Simulation summary

Compound & Symmetry & Case & Functional & Remark & Result \\
\hline
Nb_Ge-doped rutile-type GeO$_2$ (P42/mnm) at 4.17% Ge-site occupancy (1.5×10^21 cm^-3) & - & periodic dopants in the neutral charge state, lattice vectors of the r2SCAN-relaxed undoped host, spin-orbit effects omitted & HSE06 on r2SCAN geometries & not checked against measurements & calculated E$_g$ (undoped host) 3.720 eV \\
slab model of the antipolar orthorhombic Pbca Hf$_{0.5}$Zr$_{0.5}$O$_2$ (001) surface (free-standing, 6 cation layers) & - & indexed on a 10.0 × 5.2 × 5.1 Å cell, Hf and Zr in alternate planes, bare, doped with 2 N for O and 1 O vacancy per 53 Å² cell, dopants in the second cation layer & r2SCAN+rVV10 & this method missed its lab check; includes a lasting rearrangement of the host; includes a move of the O vacancy to the surface; the doped film is only metastable with the dopants in the middle; includes a lasting rearrangement of the host with the dopants in the middle; includes a rearrangement of a face with the dopants in the middle & ΔE$_{seg}$ referenced to the centre of the slab (negative favours segregation) -0.319 eV per N \\
a-In-Nb-O (In:Nb = 5:1) containing an H_i defect & - & - & DFT-HSE06 & a learned potential made the glass; not checked against measurements; the RPA puts such levels lower in energy; single trapped electrons weren't searched, and may be lower in hybrids & site-to-site spread (1σ) in the (+1/-1) defect level with only the hydride included in charge state -1 0.19 eV \\
reaction 2 Mo((CH3)3CN)2(N(CH3)2)2(g) + 29/2 (CH3)2NNH2(g) → Mo2N(s) + 36 CH2NH(g) + 17 CH4(g) & - & - & optB88-vdW//rev-vdW-DF2 & this method missed its lab check, putting depositions too far uphill & ZPE-uncorrected reaction energy (electronic energies only) 14.87 eV; thermodynamic driving force as ΔG of reaction at 200 °C, each gas at 1 bar -16.76 eV; thermodynamic driving force as ΔG of reaction at 300 °C, each gas at 1 bar -22.55 eV; thermodynamic driving force as ΔG of reaction at 400 °C, each gas at 1 bar -28.26 eV \\
substitutional Pd on the Ta site 0.6 Å below the N-terminated ε-TaN(10$\bar{1}$1) surface & - & - & r2SCAN+rVV10 on rescaled rev-vdW-DF2 geometries & the same calculation in rev-vdW-DF2 missed its lab check on pure metals; reference state: metastable, as a structure with a displaced host atom lies over 1 eV lower & energy of the impurity at this site relative to the same kind of site 3.7 Å deep (negative means more stable here) -3.75 eV \\
reaction MoH(cyclo[CCHCHCHCH])(CO)3* → MoH(CO)3* + cyclo[CCHCHCHCH]* on Mo(110) & - & - & harmonic transition-state theory on RPBE//rev-vdW-DF2 & an adsorbate's ring lies on the surface, and has nearly left its metal; the barrier may be far too high, as the path may not begin at the reactant's lowest pose & log10 of the forward rate constant in s⁻¹ at 200 °C 6.7; log10 of the forward rate constant in s⁻¹ at 300 °C 7.8; log10 of the forward rate constant in s⁻¹ at 400 °C 8.6 \\
amorphous oxide with a metal composition of In:Ga:Zn = 3:1:2 & - & O atom (bonded to 3 In and 1 Zn; 2.69 Å from the defect) at interstitial H (charge -1; as a hydroxyl; nearest metals Ga at 2.3 Å, Zn at 2.6 Å, In at 2.7 Å, Ga at 2.8 Å and In at 2.8 Å) & HSE06 on r2SCAN geometries & such values missed their lab check; a learned potential made the glass; it may ionize in a larger cell; metals trap two of the electrons, and in HSE06 such forms are almost never as stable as charge +1 & ¹⁷O quadrupolar coupling constant C_Q -3.38 MHz \\
α-cristobalite SiO2(101) with 4.9 single silanols per nm² & - & reaction O-SiH3* + H2Se → O-SiH2(SeH)* + H2 (co-reactant's ligand exchange; following O-H* + SiH3(NiPr2) → O-SiH3* + HNiPr2; the grafted Si is bonded to one O of the surface), 1.63 nm² cell & HSE06-D3(BJ)//r2SCAN+rVV10 & r2SCAN+rVV10 missed its lab check on barriers & forward barrier from the adsorbed state 1.66 eV; TS energy relative to isolated reactants 1.18 eV; reverse barrier height measured from the adsorbed product state 2.06 eV \\
AlH3 adsorbed on Al-terminated Ni2Al3(10-11) & - & - & detailed balance with unit sticking on RPBE//rev-vdW-DF2 & the same calculation in rev-vdW-DF2 missed its lab check on binding energies & log10(k$_d$/s⁻¹) for desorption at 200 °C -3.0; log10(k$_d$/s⁻¹) for desorption at 300 °C 0.5; log10(k$_d$/s⁻¹) for desorption at 400 °C 2.9 \\
amorphous GaZnO_x (Ga/Zn = 1/1) & - & O atom (bonded to 3 Ga; 3.28 Å from the defect) at an O vacancy (charge +2; the missing O was bonded to 2 Ga and 1 Zn; nearest metals Zn at 1.5 Å, Ga at 2.1 Å, Ga at 2.9 Å, Zn at 3.1 Å and Ga at 3.3 Å) & HSE06 on r2SCAN geometries & such values missed their lab check; a learned potential made the glass; includes a lasting rearrangement of the glass & ¹⁷O quadrupolar coupling constant C_Q 5.75 MHz \\
aqueous conversion of [Co(C5H7O2)(H2O)4]²⁺ (octahedral, singlet, ligand bound by 2 carbonyl O) to [Co(C5H7O2)(H2O)4]²⁺ (octahedral, quintet, ligand bound by 2 carbonyl O) & - & ligand, in any protonation state: acetylacetonate & ωB97M-V/SMD//B3LYP-D4 with 12 explicit outer waters and a learned potential's vibrations & not checked against measurements; unsure by about 10 kJ/mol & standard Gibbs energy change (ΔG°, 25 °C) 17.0 kJ mol⁻¹ \\
Hf(C$_2$H$_3$NO$_2$)(OH)$_4$²⁻ ion in water solution & - & distorted octahedral, singlet, ligand bound by 1 O on N and 1 carbonyl O; ligand, in any protonation state: acetohydroxamate & ωB97M-V/SMD//B3LYP-D4 with no outer waters & - & Wiberg bond order from Hf to the ligand's O on N 0.61; Wiberg bond order between Hf and the ligand's carbonyl O 0.46; smallest Hf–O(hydroxide) Wiberg bond index (WBI) 0.63; max. WBI(Hf–OH) 0.70 \\
4H-SiC & P6$_3$mc, no. 186 & B$_\text{C}$–Cl$_\text{C}$ pair, 4H polytype, charge +1, spin 1/2, on the hexagonal site of C and the quasi-cubic site of C, about Cs symmetry, nucleus: C with 4 Si at 1.88 to 1.89 Å, 4.36 Å from the atom with the most spin, mean of 2 alike & r2SCAN on HSE06 geometries & - & site spin magnetisation (Voronoi-cell integration) 0.015 electrons \\
Ru(acac)2 adsorbed on Al-terminated RuAl(100) precovered with 13.6 O per nm² & - & 1.61 nm² cell, acac: acetylacetonate & RPBE//rev-vdW-DF2 & the same calculation in rev-vdW-DF2 missed its lab check on clean surfaces; the surface itself rearranges; the layer rearranges into a lower form than its reference; an adsorbed state may be short-lived; the layer has a lower arrangement that the search missed; the search may have missed a lower arrangement of the layer; may include a further rebuilding of the surface & formation energy relative to Ru(s), CH$_4$(g), H$_2$O(g) and H$_2$(g) 13.85 eV \\
an O vacancy near the interface of Al2O3 on Si(001) & - & 6.7 Å into the amorphous Al2O3 from interface 2, the lower (001) face of Si against Al2O3, at a site bonded to 3 Al, Fermi level at the VBM of Si, against O2 molecules & DFT-r2SCAN & one site in one model; not checked against measurements & formation energy, charge state +1 5.81 eV; formation energy, charge state 0 6.58 eV \\
NbN & P$\bar{6}$m2, no. 187 & silver diffusion via vacancies, substituting for N, as a complex with a vacant N site & optB86b-vdW on r2SCAN geometries & not checked against measurements; the host rearranges differently round the pair and the lone vacancy & impurity–vacancy binding energy (positive if attractive) 0.81 eV \\